Calculated properties

At the transition-state theory on rev-vdW-DF2//r2SCAN+rVV10 level, the reaction MoF6 → MoF5* + F* (opening one of the surface's Si-N bonds) on β-Si3N4(0001) with 6.0 Si-H and 6.0 NH per nm² (1.50 nm² cell, gas at 10 Pa) (remark: this method missed its lab check on sticking probabilities; includes a rearrangement of the surface; the adsorbed molecule has a nearly broken bond; the path was followed in a higher electronic state; the product can fall back, so it assumes a further step that takes 1 s; with estimated vibrations) shows a log10 of the net turnover frequency in s⁻¹ at 150 °C, neglecting competing reactions of -20.2, a log10 of the net turnover frequency in s⁻¹ at 250 °C, neglecting competing reactions of -16.8, a log10 of the net turnover frequency in s⁻¹ at 350 °C, neglecting competing reactions of -16.2 and a log10 of the net turnover frequency in s⁻¹ at 450 °C, neglecting competing reactions of -15.7. According to transition-state theory on ωB97M-V//r2SCAN+rVV10, the reaction Ru(tmm)(CO)3 → Ru(tmm)(CO)2* + CO (Ru(tmm)(CO)3 = tricarbonyl(trimethylenemethane)ruthenium) at a full inhibitor layer of (dimethylamino)trimethylsilane (bound by SiMe3(NMe2) + H* → SiC3H9* + C2H7N; 3.1 per nm²) on monoclinic HfO₂(1̄11) hydroxylated to 2.3 OH/nm² at terminal sites and 2.3 OH/nm² at bridging sites (lateral cell area 1.31 nm², under 10 Pa of gas) (remark: not checked against measurements; from a constrained structure, not a true saddle; the final products' energy is unknown; with estimated vibrations) has a log10 of the net turnover frequency in s⁻¹ at 150 °C, neglecting competing reactions of -50.0, a log10 of the net turnover frequency in s⁻¹ at 250 °C, neglecting competing reactions of -40.6 and a log10 of the net turnover frequency in s⁻¹ at 350 °C, neglecting competing reactions of -34.2. According to transition-state theory on rev-vdW-DF2//r2SCAN+rVV10, the reaction Ru(EtCp)2 → C14H17Ru* + H* (by C-H scission, on the surface's metal atoms; Ru(EtCp)2 = bis(ethylcyclopentadienyl)ruthenium) at a full inhibitor layer of 1-octanethiol (bound by OctSH → C8H17S* + ½ H2; 5.6 per nm²), less one molecule per cell, on clean (100)-oriented TiN surface (lateral cell area 1.78 nm², under 10 Pa of gas) (remark: not checked against measurements; from a constrained structure, not a true saddle; the final products' energy is unknown; the reference layer relaxed to a lower form; with estimated vibrations) has a log10 of the net turnover frequency in s⁻¹ at 150 °C, neglecting competing reactions of -32.8, a log10 of the net turnover frequency in s⁻¹ at 250 °C, neglecting competing reactions of -26.7 and a log10 of the net turnover frequency in s⁻¹ at 350 °C, neglecting competing reactions of -22.5. According to transition-state theory on rev-vdW-DF2//r2SCAN+rVV10, the reaction HfCl4 → HfCl3* + Cl* at a full inhibitor layer of butanethiol (bound by BuSH → C4H9S* + ½ H2; 6.1 per nm²) on bare tungsten(110) (lateral cell area 1.48 nm², under 10 Pa of gas) (remark: not checked against measurements; from a constrained structure, not a true saddle; the final products' energy is unknown; the top may be a constrained point on the way into the layer; with estimated vibrations) has a log10 of the net turnover frequency in s⁻¹ at 150 °C, neglecting competing reactions of -47.2, a log10 of the net turnover frequency in s⁻¹ at 250 °C, neglecting competing reactions of -38.4 and a log10 of the net turnover frequency in s⁻¹ at 350 °C, neglecting competing reactions of -32.4. According to transition-state theory on ωB97M-V//r2SCAN+rVV10, the reaction [C4H12NSi]* + CoCp(CO)2 → [C4H12NSi]Co(C5H5)(CO)* + CO (CoCp(CO)2 = dicarbonyl(cyclopentadienyl)cobalt) at a full inhibitor layer of bis(dimethylamino)dimethylsilane (bound by SiMe2(NMe2)2 + H* → SiC4H12N* + C2H7N; 2.1 per nm²), less one molecule per cell, on amorphous SiO₂ with 4.1×10¹⁴ OH/cm² (lateral cell area 1.45 nm², under 10 Pa of gas) (remark: not checked against measurements; its electronic state is in doubt; one patch of a glass that a learned potential made; the reference layer relaxed to a lower form; the slab has a lower form; with estimated vibrations) has a log10 of the net turnover frequency in s⁻¹ at 150 °C, neglecting competing reactions of -11.0, a log10 of the net turnover frequency in s⁻¹ at 250 °C, neglecting competing reactions of -8.9 and a log10 of the net turnover frequency in s⁻¹ at 350 °C, neglecting competing reactions of -7.6. According to transition-state theory on r2SCAN+rVV10, the reaction HfCl4 → HfCl3* + Cl* at a full inhibitor layer of phenylphosphonic acid (bound by PhPO3H2 → PC6H6O3* + ½ H2; 4.7 per nm²) on bare copper(111) (lateral cell area 1.48 nm², under 10 Pa of gas) (remark: not checked against measurements; from a constrained structure, not a true saddle; the final products' energy is unknown; the inhibitors move aside, over an unknown barrier; the top may be a constrained point on the way into the layer; with estimated vibrations) has a log10 of the net turnover frequency in s⁻¹ at 150 °C, neglecting competing reactions of -31.0, a log10 of the net turnover frequency in s⁻¹ at 250 °C, neglecting competing reactions of -25.0 and a log10 of the net turnover frequency in s⁻¹ at 350 °C, neglecting competing reactions of -20.9. According to transition-state theory on optB88-vdW//r2SCAN+rVV10, the reaction [C6H15O3Si]* + HfCp2Me2 → Me* + [C6H15O3Si]Hf(C5H5)2Me* (HfCp2Me2 = bis(cyclopentadienyl)dimethylhafnium) at a full inhibitor layer of trimethoxy(propyl)silane (bound by Si(nPr)(OMe)3 → SiC6H15O3* + ½ H2; 1.9 per nm²), less one molecule per cell, on bare ruthenium(0001) (lateral cell area 1.57 nm², under 10 Pa of gas) (remark: not checked against measurements; from a constrained structure, not a true saddle; the product can fall back, so it assumes a further step that takes 1 s; with estimated vibrations) has a log10 of the net turnover frequency in s⁻¹ at 150 °C, neglecting competing reactions of -10.2, a log10 of the net turnover frequency in s⁻¹ at 250 °C, neglecting competing reactions of -9.0 and a log10 of the net turnover frequency in s⁻¹ at 350 °C, neglecting competing reactions of -9.8. According to transition-state theory on r2SCAN+rVV10, the reaction MoCl5 → MoCl4* + Cl* at a full inhibitor layer of octylphosphonic acid (bound by OctPO3H2 → PC8H18O3* + ½ H2; 5.9 per nm²) on bare molybdenum(110) (lateral cell area 1.54 nm², under 10 Pa of gas) (remark: not checked against measurements; from a constrained structure, not a true saddle; the adsorbed precursor is ionized, so this holds only at about one per cell; the final products' energy is unknown; with estimated vibrations) has a log10 of the net turnover frequency in s⁻¹ at 250 °C, neglecting competing reactions of -67.4, a log10 of the net turnover frequency in s⁻¹ at 400 °C, neglecting competing reactions of -52.6 and a log10 of the net turnover frequency in s⁻¹ at 550 °C, neglecting competing reactions of -43.2. At the transition-state theory on ωB97M-V//r2SCAN+rVV10 level, the reaction C8H11O3Si* + H* → C8H12O3Si at a full inhibitor layer of trimethoxy(phenyl)silane (bound by SiPh(OMe)3 + H* → SiC8H11O2* + CH4O; 1.8 per nm²) on amorphous Al₂O₃ with 7.2×10¹⁴ OH/cm² (slab cell with a surface area of 1.11 nm²) (remark: r2SCAN+rVV10 missed its lab check on layers' densities and losses; one patch of a glass that a learned potential made; the slab has a lower form) shows a log10 of the net turnover frequency in s⁻¹ at 150 °C, neglecting competing reactions of -3.1, a log10 of the net turnover frequency in s⁻¹ at 250 °C, neglecting competing reactions of 1.5, a log10 of the net turnover frequency in s⁻¹ at 350 °C, neglecting competing reactions of 4.5 and a log10 of the net turnover frequency in s⁻¹ at 450 °C, neglecting competing reactions of 6.7. According to transition-state theory on optB88-vdW//r2SCAN+rVV10, the reaction Ru(EtCp)2 → C14H17Ru* + H* (by C-H scission; Ru(EtCp)2 = bis(ethylcyclopentadienyl)ruthenium) at a full inhibitor layer of ethanol (bound by EtOH + OH* → C2H5O* + H2O; 3.4 per nm²), less one molecule per cell, on amorphous MoO3 with 4.1 OH per nm² (a model of molybdenum's native oxide) (1.46 nm² cell, gas at 10 Pa) (remark: not checked against measurements; from a constrained structure, not a true saddle; its electronic state is in doubt; one patch of a glass that a learned potential made; the adsorbed precursor is ionized, so this holds only at about one per cell; the product can fall back, so it assumes a further step that takes 1 s; with estimated vibrations) has a log10 of the net turnover frequency in s⁻¹ at 150 °C, neglecting competing reactions of -3.2, a log10 of the net turnover frequency in s⁻¹ at 250 °C, neglecting competing reactions of -2.8 and a log10 of the net turnover frequency in s⁻¹ at 350 °C, neglecting competing reactions of -4.5. According to transition-state theory on optB88-vdW//r2SCAN+rVV10, the reaction O-H* + Hf(NMe2)4 → O-Hf(NMe2)3* + HNMe2 (Hf(NMe2)4 = tetrakis(dimethylamido)hafnium) on hydroxylated (0001) face of hexagonal La₂O₃ at an areal OH density of 10.0 nm⁻² (lateral cell area 1.20 nm², under 10 Pa of gas) (remark: r2SCAN+rVV10 missed its lab check on sticking probabilities; a lower path may exist; includes a rearrangement of the surface; other bonds change too; the slab has a lower form; the surface has many forms, and lower ones may exist) has a log10 of the net turnover frequency in s⁻¹ at 150 °C, neglecting competing reactions of 4.1, a log10 of the net turnover frequency in s⁻¹ at 250 °C, neglecting competing reactions of 4.1, a log10 of the net turnover frequency in s⁻¹ at 350 °C, neglecting competing reactions of 4.0 and a log10 of the net turnover frequency in s⁻¹ at 450 °C, neglecting competing reactions of 3.3. At the transition-state theory on HSE06-D3(BJ)//r2SCAN+rVV10 level, the reaction O-[C3H9Si]* + MoCl5 → O-MoCl4* + [C3H9Si]Cl at a full inhibitor layer of (dimethylamino)trimethylsilane (bound by SiMe3(NMe2) + H* → SiC3H9* + C2H7N; 3.4 per nm²), less one molecule per cell, on Si(100)-(2×1), with one OH and one H on each dimer, and every OH on the same side of the row (1.18 nm² cell, gas at 10 Pa) (remark: not checked against measurements; an electron may have moved between the precursor and the surface; an unconfirmed saddle; its electronic state is in doubt; with estimated vibrations) shows a log10 of the net turnover frequency in s⁻¹ at 250 °C, neglecting competing reactions of -11.8, a log10 of the net turnover frequency in s⁻¹ at 400 °C, neglecting competing reactions of -9.5 and a log10 of the net turnover frequency in s⁻¹ at 550 °C, neglecting competing reactions of -8.0.